DFT results

Compound, System, Functional, Remark, Energy of the transition state relative to the gas-phase reactant [eV]
N2H4* → NH2NH* + H* on Ru(0001) precovered with 5.9 CH3/nm², surface cell area 1.02 nm², RPBE//rev-vdW-DF2, any barrier to entering the layer is left out, 0.54
NH3* → NH2* + H* on Mo(321) precovered with 1.2 C6H6/nm², surface cell area 1.67 nm², r²SCAN+rVV10//rev-vdW-DF2, the same calculation in rev-vdW-DF2 missed its lab check on clean surfaces' barriers; any barrier to entering the layer is left out, -0.60